DFT results

r²SCAN predicts that CrMn2GeN (space group I4/mcm) has a nearest neighbours (Mn–N) of 2.00 Å, a nearest neighbours (Cr–N) of 2.04 Å and a nearest neighbours (Mn–Ge) of 2.63 Å.
r2SCAN+U+rVV10 gives CdMn3I8 (space group R-3m) a nearest neighbours (Mn–I) of 2.92 Å and a nearest neighbours (Cd–I) of 2.98 Å.
r²SCAN gives YbPd2Si2 (space group I4/mmm) a nearest neighbours (Si–Si) of 2.33 Å, a nearest neighbours (Pd–Si) of 2.45 Å and a nearest neighbours (Yb–Si) of 3.15 Å.
r²SCAN predicts that Rb5IrO6 (space group C2/m) has a nearest neighbours (Ir–O) of 1.92 Å and a nearest neighbours (Rb–O) of 2.71 Å.
r²SCAN gives SrEuZn2O2S2 (space group P3m1) a nearest neighbours (Zn–O) of 1.89 Å, a nearest neighbours (Eu–O) of 2.38 Å, a nearest neighbours (Sr–O) of 2.38 Å and a nearest neighbours (Zn–S) of 2.40 Å.
r2SCAN+rVV10 predicts that CuH3IO6·H2O (space group P212121) has a nearest neighbours (H–O) of 0.97 Å, a nearest neighbours (I–O) of 1.81 Å and a nearest neighbours (Cu–O) of 1.91 Å.
r²SCAN predicts that La3FeCu (space group C2/m) has a nearest neighbours (Fe–Fe) of 2.39 Å, a nearest neighbours (Cu–Cu) of 2.69 Å, a nearest neighbours (La–Cu) of 2.93 Å and a nearest neighbours (La–Fe) of 2.95 Å.
r2SCAN+rVV10 gives Cs8Bi2S (space group Immm) a nearest neighbours (Cs–S) of 3.41 Å, a nearest neighbours (Cs–Cs) of 3.83 Å and a nearest neighbours (Cs–Bi) of 3.93 Å.
r2SCAN+rVV10 predicts that ordered KI0.25Cl0.75 (space group Cmmm) has a nearest neighbours (K–Cl) of 3.09 Å and a nearest neighbours (K–I) of 3.35 Å.
r²SCAN gives Ag2AuZn7 (space group Cm) a nearest neighbours (Zn–Zn) of 2.50 Å, a nearest neighbours (Ag–Zn) of 2.63 Å and a nearest neighbours (Au–Zn) of 2.63 Å.
r²SCAN gives Hf4FeRu3 (space group Pmmm) a nearest neighbours (Hf–Fe) of 2.74 Å and a nearest neighbours (Hf–Ru) of 2.77 Å.
r²SCAN predicts that La3PO3 (space group C2/m) has a nearest neighbours (La–O) of 2.31 Å and a nearest neighbours (La–P) of 3.11 Å.
r²SCAN gives PuPt4Ag (space group F-43m) a nearest neighbours (Pt–Pt) of 2.66 Å, a nearest neighbours (Pt–Ag) of 3.13 Å and a nearest neighbours (Pu–Pt) of 3.14 Å.
r²SCAN predicts that Ce2MgCu2 (space group P4/mbm) has a nearest neighbours (Cu–Cu) of 2.66 Å, a nearest neighbours (Ce–Cu) of 2.99 Å and a nearest neighbours (Mg–Cu) of 3.15 Å.
r²SCAN gives Y12Co6Ge (space group Im-3) a nearest neighbours (Co–Co) of 2.15 Å, a nearest neighbours (Y–Co) of 2.70 Å and a nearest neighbours (Y–Ge) of 3.44 Å.
r²SCAN gives La2Cu4SnGe3 (space group P-4m2) a nearest neighbours (Cu–Ge) of 2.41 Å, a nearest neighbours (Cu–Sn) of 2.59 Å and a nearest neighbours (La–Cu) of 3.22 Å.